Simulation summary

Crystal	Space group	System	observed	Method	Remark	Result
Ta3Mo8	C2/m	-	-	r2SCAN+rVV10	-	ΔEf -0.1 eV atom⁻¹
α-MoO3	Pnma	-	band gap 2.9 eV (crystalline)	DFT (r2SCAN)	-	calculated width of the largest electronic gap close to EF 2.321 eV; calculated electronic gap between occupied and empty levels 2.321 eV
Ta4AlC3 MAX phase	-	oxygen incorporated on the carbon sublattice (site 2 of 2), 16.7% O substitution	-	hybrid DFT (HSE06)	doubtful: the cells may differ in a second way, such as a distortion that only some of them made, so their differences needn't come from the stated change	DOS within ~0.4 eV of EF 0.294 states/eV per atom
Cr2ZnC	R-3m	-	-	DFT-PBEsol	-	lowest optical phonon frequency at Γ (imaginary shown as negative) 125.5 cm-1
vanadium trichloride (VCl3)	C2/m	isolated sheet, number of layers: 1	-	rVV10	-	mean nearest-neighbor separation 2.389 Å; height difference Δz between the highest and lowest atoms 2.881 Å; cell length a 6.058 Å; unit cell dimension b 10.30 Å
Pt3Sn(0001)	P6_3/mmc	6.9-Å-thick slab	-	DFT (r2SCAN)	-	workfunction 5.2 eV
NaAlPO4F	C2/c	neutral Al-on-P antisite, 48-atom cell	-	DSH	doubtful	calculated width of the largest electronic gap close to EF 5.390 eV
ZrNbNiP	P2_1/m	-	-	DFT (LDA)	-	DOS within ~0.2 eV of EF 0.803 states/eV per atom